{"compound": "triclinic AgPdF6", "space_group": "P-1, triclinic", "method": "r²SCAN+rVV10", "cell volume per atom [Å³ per atom]": 13}